- reaction Rh(CH2CHCHCH2)(Cp)* → Rh(Cp)* + CH2CHCHCH2* on Rh(111): harmonic transition-state theory on rev-vdW-DF2 (remark: this method missed its lab check on barriers; an adsorbate's ring lies on the surface, and has nearly left its metal; DFT didn't follow the whole path) 200 °C forward rate constant, log10(k/s⁻¹) 6.1, 300 °C forward rate constant, log10(k/s⁻¹) 7.3, 400 °C forward rate constant, log10(k/s⁻¹) 8.1
- reaction Ir(EtCp)(cod)* → Ir(cyclo[CCH2CH2CHCHCH2CH2CH])(EtCp)* + H* on Ir(211), cod: 1,5-cyclooctadiene: harmonic transition-state theory on optB88-vdW//rev-vdW-DF2 (remark: the same calculation in rev-vdW-DF2 missed its lab check on barriers; an adsorbate's ring lies on the surface, and has nearly left its metal) 200 °C forward rate constant, log10(k/s⁻¹) 11.4, 300 °C forward rate constant, log10(k/s⁻¹) 11.8, 400 °C forward rate constant, log10(k/s⁻¹) 12.1, log10 kb (s⁻¹ per site, unit coverages) at 300 °C -2.5
- elementary step Al(CH3)3* → Al(CH3)2* + CH3* on CoAl(110) (Al/Co termination) precovered with 6.6 Cl per nm², simulation cell of 0.91 nm² in the surface plane: harmonic transition-state theory on r²SCAN+rVV10//rev-vdW-DF2 (remark: the same calculation in rev-vdW-DF2 missed its lab check on clean surfaces' barriers; the saddle has no imaginary mode on a rigid slab; the energy of spin polarization is rev-vdW-DF2's; the layer rearranges into a higher form than its reference, and a lower one may exist; the slab's lower magnetic state isn't used; DFT didn't follow the whole path) 200 °C forward rate constant, log10(k/s⁻¹) 9.1, 300 °C forward rate constant, log10(k/s⁻¹) 9.3, 400 °C forward rate constant, log10(k/s⁻¹) 9.5, log10 kb (s⁻¹ per site, unit coverages) at 300 °C 4.6
- SiCl4* dissociation to SiCl3* + Cl* over Cl-precovered (4.8 nm⁻²), Si-terminated tetragonal WSi2(112), simulation cell of 1.24 nm² in the surface plane: harmonic transition-state theory on rev-vdW-DF2 (remark: this method missed its lab check on clean surfaces' barriers; the barrier may be too high, as the path starts above the reactants' lowest state; the surface itself rearranges; the layer rearranges into a higher form than its reference, and a lower one may exist) 200 °C forward rate constant, log10(k/s⁻¹) -5.6, 300 °C forward rate constant, log10(k/s⁻¹) -2.5, 400 °C forward rate constant, log10(k/s⁻¹) -0.4, log₁₀ of the reaction probability per gas-surface collision at 300 °C, without blocking by the layer -16.4
- reaction Al(C2H5)(Cp)* → Al(C2H5)* + (Cp)* on Al/Cu-terminated θ-CuAl2(101): harmonic transition-state theory on rev-vdW-DF2 (remark: this method missed its lab check on barriers) 200 °C forward rate constant, log10(k/s⁻¹) 10.8, 300 °C forward rate constant, log10(k/s⁻¹) 11.1, 400 °C forward rate constant, log10(k/s⁻¹) 11.4, log10 kb (s⁻¹ per site, unit coverages) at 300 °C 10.0
- Al–CH3CH(CH2)CH3 bond scission in Al(CH3CH(CH2)CH3)(Me-amd)* yielding Al(Me-amd)* + CH3CH(CH2)CH3* on RuAl(110) with Al/Ru termination, Me-amd: N,N'-dimethylacetamidinate: harmonic transition-state theory on RPBE//rev-vdW-DF2 200 °C forward rate constant, log10(k/s⁻¹) 13.0, 300 °C forward rate constant, log10(k/s⁻¹) 13.1, 400 °C forward rate constant, log10(k/s⁻¹) 13.1, log10 kb (s⁻¹ per site, unit coverages) at 300 °C 7.7
- dissociation of adsorbed Hf(NH3)I3 into adsorbed Hf(NH2)I3 and H on the Hf/N-terminated HfN(100) surface: harmonic transition-state theory on optB88-vdW//rev-vdW-DF2 (remark: the same calculation in rev-vdW-DF2 missed its lab check on barriers; the barrier may be too low, as DFT didn't follow the whole path) 200 °C forward rate constant, log10(k/s⁻¹) 10.0, 300 °C forward rate constant, log10(k/s⁻¹) 10.4, 400 °C forward rate constant, log10(k/s⁻¹) 10.7, log10 kb (s⁻¹ per site, unit coverages) at 300 °C -6.2
- surface reaction Al(CH3)3(a) → Al(CH3)2(a) + CH3(a) on Al-terminated Al3Ta(110) with F preadsorbed at 15.1 atoms nm⁻², simulation cell of 1.4 nm² in the surface plane: harmonic transition-state theory on RPBE//rev-vdW-DF2 (remark: the surface itself rearranges; the layer rearranges into a lower form than its reference; the layer has a lower arrangement that the search missed; counts from the reactant's rearranged layer; the top may be too high, as its layer is in a higher form than the reactant's; the search may have missed a lower arrangement of the layer; may include a further rebuilding of the surface; the path may rise further; only an estimate, as no saddle converged; may be too fast, as any rise to the separated fragments isn't counted) 200 °C forward rate constant, log10(k/s⁻¹) 4.9, 300 °C forward rate constant, log10(k/s⁻¹) 6.3, 400 °C forward rate constant, log10(k/s⁻¹) 7.2
- reaction Zr(MeCp)* + H* → Zr* + MeCpH* on Al-terminated D023-ZrAl3(110), MeCpH: 1-methylcyclopentadiene: harmonic transition-state theory on r²SCAN+rVV10//rev-vdW-DF2 (remark: the same calculation in rev-vdW-DF2 missed its lab check on barriers; the path's real top is probably higher; a lower minimum lies just before the saddle; only an estimate, as no saddle converged) log10 of the forward reaction rate per site in s⁻¹ at unit coverages and 200 °C -20.9, log10 of the forward reaction rate per site in s⁻¹ at unit coverages and 300 °C -15.0, log10 of the forward reaction rate per site in s⁻¹ at unit coverages and 400 °C -10.9
- SiHCH3* → CH3* + SiH* on Si/Ti-terminated Ti5Si3(0001): harmonic transition-state theory on r²SCAN+rVV10//rev-vdW-DF2 (remark: the same calculation in rev-vdW-DF2 missed its lab check on barriers; run without spin, with rev-vdW-DF2's change with spin added; the program warned about an electronic state; the barrier may be too low, as DFT didn't follow the whole path) 200 °C forward rate constant, log10(k/s⁻¹) 2.2, 300 °C forward rate constant, log10(k/s⁻¹) 4.2, 400 °C forward rate constant, log10(k/s⁻¹) 5.7, log10 kb (s⁻¹ per site, unit coverages) at 300 °C -0.3
- reaction MoH(NH3)Cp2* → Mo(NH3)Cp2* + H* on Mo/N-terminated β-Mo2N(001): harmonic transition-state theory on r²SCAN+rVV10//rev-vdW-DF2 (remark: the same calculation in rev-vdW-DF2 missed its lab check on barriers; an adsorbate's ring lies on the surface, and has nearly left its metal) 200 °C forward rate constant, log10(k/s⁻¹) 11.1, 300 °C forward rate constant, log10(k/s⁻¹) 11.5, 400 °C forward rate constant, log10(k/s⁻¹) 11.8, log10 kb (s⁻¹ per site, unit coverages) at 300 °C 11.0
- reaction Rh(Cp)* → Rh(cyclo[CCHCHCHCH])* + H* on Al/Rh-terminated RhAl(110) precovered with 4.9 AlCl per nm², simulation cell of 1.01 nm² in the surface plane: harmonic transition-state theory on optB88-vdW//rev-vdW-DF2 (remark: the same calculation in rev-vdW-DF2 missed its lab check on clean surfaces' barriers; an adsorbed state may be short-lived) 200 °C forward rate constant, log10(k/s⁻¹) -3.0, 300 °C forward rate constant, log10(k/s⁻¹) -0.2, 400 °C forward rate constant, log10(k/s⁻¹) 1.8, log10 kb (s⁻¹ per site, unit coverages) at 300 °C 7.6
- reaction Ni(dmap)* → Ni(CH3N(CH3)CH2C(CH3)O)* + H* on Al-terminated NiAl(100), dmap: 1-dimethylamino-2-propoxide: harmonic transition-state theory on optB88-vdW//rev-vdW-DF2 (remark: the same calculation in rev-vdW-DF2 missed its lab check on barriers; the barrier may be too low, as DFT didn't follow the whole path) 200 °C forward rate constant, log10(k/s⁻¹) 0.3, 300 °C forward rate constant, log10(k/s⁻¹) 2.7, 400 °C forward rate constant, log10(k/s⁻¹) 4.3, log10 kb (s⁻¹ per site, unit coverages) at 300 °C 2.8
- reaction HfCp2Cl2* + Si* → HfCp2Cl* + SiCl* on Si-terminated HfSi(210) (axes b < c < a): harmonic transition-state theory on r²SCAN+rVV10//rev-vdW-DF2 (remark: the same calculation in rev-vdW-DF2 missed its lab check on barriers; only an estimate, as no saddle converged) log10 of the forward reaction rate per site in s⁻¹ at unit coverages and 200 °C 4.1, log10 of the forward reaction rate per site in s⁻¹ at unit coverages and 300 °C 5.5, log10 of the forward reaction rate per site in s⁻¹ at unit coverages and 400 °C 6.5, log10 kb (s⁻¹ per site, unit coverages) at 300 °C 11.2
- Langmuir–Hinshelwood step CH3CH2OH* + Br* → CH3CH2O* + HBr* on the (110) surface of Mo precovered with 5.3 Br per nm², simulation cell of 1.12 nm² in the surface plane: harmonic transition-state theory on rev-vdW-DF2 (remark: this method missed its lab check on clean surfaces' barriers; the layer rearranges into a higher form than its reference, and a lower one may exist) log10 of the forward reaction rate per site in s⁻¹ at unit coverages and 200 °C 1.4, log10 of the forward reaction rate per site in s⁻¹ at unit coverages and 300 °C 3.2, log10 of the forward reaction rate per site in s⁻¹ at unit coverages and 400 °C 4.5, log10 kb (s⁻¹ per site, unit coverages) at 300 °C 9.9
- the reaction Ru(CH2CHCH2)2(cod)* → Ru(cyclo[CCH2CH2CHCHCH2CH2CH])(CH2CHCH2)2* + H* on Ru(0001) precovered with 1.9 CH2CHCH2 per nm², 1.59 nm² cell, cod: 1,5-cyclooctadiene: harmonic transition-state theory on r²SCAN+rVV10//rev-vdW-DF2 (remark: the same calculation in rev-vdW-DF2 missed its lab check on clean surfaces' barriers; the barrier may be too high, as the path starts above the reactants' lowest state; may be too fast, as any rise to the separated fragments isn't counted) 200 °C forward rate constant, log10(k/s⁻¹) 1.3, 300 °C forward rate constant, log10(k/s⁻¹) 3.4, 400 °C forward rate constant, log10(k/s⁻¹) 4.8